Simulation summary

At the PBEsol level, the (11-20) surface of As3Cd4Na (#166) (6.7-Å-thick slab) shows a work function φ of 4.57 eV.
At the HSE06 level, AgAuCl5Cs2F (#42) shows a density of 4.176 g/cc, an average nearest-neighbor distance of 2.520 Å, a lattice parameter a of 10.57 Å, a cell parameter along the b axis of 11.51 Å and a c of 10.03 Å.
At the HSE06 level, a thin (101)-oriented layer of GaPt3 (thickness ≈ 9 Å, Ni substituted for the outermost Pt) shows a magnetic moment of 0.27 μB/atom.
At the rev-vdW-DF2 level, Zr2NbSnS6Te2 (Cm) shows a volume per atom of 24.3 A^3/atom.
At the PBEsol level, the (0001) surface of Co3Rh (#194) (8.1-Å-thick slab) shows a density of states within about 0.2 eV of the Fermi energy of 1.078 states/eV per atom, an electron spin polarization in an energy window around EF of -41.70 % and a maximum site-projected spin moment of 1.870 Bohr magnetons.
According to PET-MAD-S 1.6 (machine-learned potential), O6Ra2SbSc (#225) has a volume per atom of 14.6 A^3/atom.
At the PBEsol level, TiVRhGa (F-43m) shows a K0 of 181 GPa.
At the HSE06 level, the (1 0 0) surface of O4VW (#31) (7.0-Å-thick slab) shows a maximum site-projected spin moment of 1.651 Bohr magnetons.